Calculations on Ge₄Ni₂VZr in P4mm, #99 with MACE-MPA-0 (machine-learned potential) yield an elastic constant C44 of 79.07 GPa, a VRH Poisson's ratio of 0.280, a longitudinal acoustic velocity (polycrystalline average) of 5.213 km s⁻¹, a transverse sound velocity v_t of the polycrystalline aggregate of 2.881 km s⁻¹ and a Debye temperature from elastic constants of 385.3 K.
Calculations on Co₄RhZr in F4̄3m, #216 with PBEsol yield an elastic constant C44 of 92.74 GPa, a maximum spin magnetic moment on a single atom of 1.530 μ_B, a VRH Poisson's ratio of 0.323, a longitudinal acoustic velocity (polycrystalline average) of 5.963 km s⁻¹, a transverse sound velocity v_t of the polycrystalline aggregate of 3.052 km s⁻¹ and a Debye temperature from elastic constants of 438.3 K.
With MACE-MPA-0 (machine-learned potential), we obtain for Co₄Pd₅ in I4/mmm, #139 an elastic constant C44 of 110.6 GPa, a VRH Poisson's ratio of 0.323, a longitudinal acoustic velocity (polycrystalline average) of 5.076 km s⁻¹, a transverse sound velocity v_t of the polycrystalline aggregate of 2.596 km s⁻¹ and a Debye temperature from elastic constants of 361.9 K.
Calculations on GaNaO₄Si in I4̄, #82 with PET-OMAD-S (machine-learned potential) yield an elastic constant C44 of 34.43 GPa, a VRH Poisson's ratio of 0.283, a longitudinal acoustic velocity (polycrystalline average) of 5.129 km s⁻¹, a transverse sound velocity v_t of the polycrystalline aggregate of 2.822 km s⁻¹ and a Debye temperature from elastic constants of 392.2 K.